Computed values

Crystal  System  Method  Remark  Result
single Br-for-W substitution 5.1 Å under the terminating Si plane of tetragonal WSi₂(112)  -  rev-vdW-DF2  this method missed its lab check on pure metals; metastable, as a structure with a displaced host atom lies lower  substitution energy ΔE_sub (Br source: HBr gas minus 0.5 H₂, W sink: solid W) 6.57 eV
single F dopant replacing a host atom 1.4 Å under the Mo(100) surface  F relaxes off the site  rev-vdW-DF2  this method missed its lab check on pure metals; metastable, as a structure with a displaced host atom lies over 1 eV lower  substitution energy ΔE_sub (F source: HF gas minus 0.5 H₂, Mo sink: solid Mo) 3.35 eV; solute segregation energy (zero at the corresponding site 4.6 Å deep, negative where this site is more stable) -0.67 eV
single Br dopant replacing a host atom 2.2 Å under the Rh(111) surface  -  r²SCAN+rVV10 on rescaled rev-vdW-DF2 geometries  the same calculation in rev-vdW-DF2 missed its lab check on pure metals; the slab may have a lower magnetic state  substitution energy ΔE_sub (Br source: HBr gas minus 0.5 H₂, Rh sink: solid Rh) 3.26 eV; solute segregation energy (zero at the corresponding site 4.3 Å deep, negative where this site is more stable) -0.18 eV
Si-doped ferromagnetic Co(0001) (one Co site substituted, 4.0 Å below the surface)  -  r²SCAN+rVV10 on rescaled rev-vdW-DF2 geometries  the same calculation in rev-vdW-DF2 missed its lab check on pure metals  formation energy of substitutional Si on the Co site, referenced to solid Si and ferromagnetic solid Co -0.78 eV